First-principles data

hydroxylated monoclinic ZrO2(001), with 7.5 bridging OH per nm², loss peak (mostly the bend of OH bonded to two Zr) in the infrared difference spectrum (after less before, reacting groups only, field normal to the surface, 20 cm-1 line width) of the step O-H* + MoO2Cl2 → O-MoO2Cl* + HCl, 1.1 nm² cell | r2SCAN+rVV10 (remark: not checked against measurements; the product may have lower forms) | infrared intensity lost (per cell, as that of one line of the same height) 5.5 km/mol
alpha-cristobalite SiO2 (101) surface carrying 4.9 × 10¹⁴ single silanols/cm², loss peak (mostly the antisymmetric Si-O stretch of O bonded to two Si) in the infrared difference spectrum (after less before, reacting groups only, field normal to the surface, 20 cm-1 line width) of the step O-SiMe3* + SiH2Cl2 → O-SiH2Cl* + SiMe3Cl (earlier: SiMe3(NMe2) binds at O-H and loses NMe2 as HNMe2), 1.6 nm² cell | r2SCAN+rVV10 (remark: not checked against measurements; the product may have lower forms) | infrared intensity lost (per cell, as that of one line of the same height) 310 km/mol